First-principles data

[r2SCAN+D3(BJ)+SOC] Ca3La4(101) surface (I4/mmm), film thickness 7.4 Å (remark: doubtful): mean density of states in a window of roughly ±0.2 eV centred on EF = 1.515 states/eV per atom
[r2SCAN] Ag3In(100) surface (Pmmn), film thickness 7.1 Å: mean density of states in a window of roughly ±0.2 eV centred on EF = 0.448 states/eV per atom
[PBEsol] Ni2InGa2(0001) surface (P-3m1), film thickness 9.7 Å: mean density of states in a window of roughly ±0.2 eV centred on EF = 0.375 states/eV per atom
[SOGGA] Ti3Mo (Imma): mean density of states in a window of roughly ±0.2 eV centred on EF = 1.380 states/eV per atom
[SG4] LaRuSn, slab model of the (001) surface, about 10 Å thick, orientation given in the ordered crystal's axes, with cerium in place of the outermost lanthanum: mean density of states in a window of roughly ±0.2 eV centred on EF = 1.077 states/eV per atom
[r2SCAN] Sc2RuSn, slab model of the (110) surface, about 9 Å thick, orientation given in the ordered crystal's axes, with rhodium in place of the outermost ruthenium: mean density of states in a window of roughly ±0.2 eV centred on EF = 0.697 states/eV per atom
[r2SCAN] SrCrNiP2 (I-4m2): mean density of states in a window of roughly ±0.2 eV centred on EF = 0.593 states/eV per atom, Hill shear modulus = 52.11 GPa, VRH Young's modulus = 131.0 GPa, elastic modulus C11 = 205.5 GPa, elastic modulus C12 = 53.85 GPa, elastic modulus C13 = 55.97 GPa
[LDA+U] BaSr, (10-10) film, about 11 Å thick, with Eu for the outermost Ba: mean density of states in a window of roughly ±0.2 eV centred on EF = 1.495 states/eV per atom, spin polarization around the Fermi energy = 5.82 %, largest atomic spin magnetic moment = 6.832 μ_B
[mBEEF] ordered W0.5Mo0.5Al(110) surface (P4mm), film thickness 4.6 Å: mean density of states in a window of roughly ±0.2 eV centred on EF = 0.348 states/eV per atom
[r2SCAN] NbPtAu (Cmcm), (001) surface, 9.2 Å film: mean density of states in a window of roughly ±0.2 eV centred on EF = 0.817 states/eV per atom
[PBEsol] LaYRhCu (F-43m): mean density of states in a window of roughly ±0.2 eV centred on EF = 0.671 states/eV per atom, Fermi-surface average of vF = 5.269 10⁵ m/s, Hill shear modulus = 23.48 GPa, VRH Young's modulus = 64.61 GPa, elastic modulus C11 = 128.0 GPa, elastic modulus C12 = 66.06 GPa
[r2SCAN+rVV10] CrRh (Cmmm), (100) surface, 11.4 Å film: mean density of states in a window of roughly ±0.2 eV centred on EF = 1.315 states/eV per atom
[r2SCAN] RuIr2Co(110) surface (P4/mmm), film thickness 7.5 Å (remark: doubtful): mean density of states in a window of roughly ±0.2 eV centred on EF = 1.043 states/eV per atom, spin polarization around the Fermi energy = -30.15 %, largest atomic spin magnetic moment = 2.089 μ_B
[r2SCAN+rVV10] La4PdAg3 (P4/mmm), (110) surface, 10.6 Å film (remark: doubtful): mean density of states in a window of roughly ±0.2 eV centred on EF = 0.915 states/eV per atom
[HSE06] potassium hexafluoroplatinate(V) (R-3m) (remark: doubtful: the cells may be in different spin or electronic states, so their differences needn't come from the stated change): mean density of states in a window of roughly ±0.2 eV centred on EF = 0.748 states/eV per atom
[r2SCAN] ScCoFeGe2(100) surface (I-4m2), film thickness 5.8 Å (remark: doubtful: the cell isn't fully relaxed): mean density of states in a window of roughly ±0.2 eV centred on EF = 0.634 states/eV per atom, spin polarization around the Fermi energy = 2.07 %, largest atomic spin magnetic moment = 2.415 μ_B
[r2SCAN] AuInSb(11-20) surface (P3m1), film thickness 6.1 Å: mean density of states in a window of roughly ±0.2 eV centred on EF = 0.342 states/eV per atom
[r2SCAN] ZrRh5In4(110) surface (P4/mmm), film thickness 6.9 Å: mean density of states in a window of roughly ±0.2 eV centred on EF = 0.560 states/eV per atom
[r2SCAN] Mg5Pd (P4/mmm), (101) surface, 12.4 Å film: mean density of states in a window of roughly ±0.2 eV centred on EF = 0.364 states/eV per atom
[LDA] Zr3NiCu2Al3 (P-62m): mean density of states in a window of roughly ±0.2 eV centred on EF = 0.537 states/eV per atom
[PBEsol] Sc4IrNi2(0001) surface (R-3m), film thickness 21.5 Å: mean density of states in a window of roughly ±0.2 eV centred on EF = 0.529 states/eV per atom
[vdW-DF] Ta2NbAsP2(010) surface (Amm2), film thickness 5.0 Å: mean density of states in a window of roughly ±0.2 eV centred on EF = 0.558 states/eV per atom
[PBEsol+SOC] SrFeCoSi2 (I-4m2), (100) surface, 5.9 Å film: mean density of states in a window of roughly ±0.2 eV centred on EF = 0.771 states/eV per atom, largest atomic spin magnetic moment = 1.708 μ_B, maximum absolute site-resolved orbital moment m_orb = 0.052 μ_B
[LDA] Nb2Ru(10-10) surface (P-3m1), film thickness 11.7 Å: mean density of states in a window of roughly ±0.2 eV centred on EF = 0.899 states/eV per atom